Simulation summary

At5Ba5Ga (C2/m) by r²SCAN+rVV10 → Bader volume averaged over Ba sites 32.7 Å³, Bader volume averaged over Ga sites 60.2 Å³, Bader volume averaged over At sites 62.5 Å³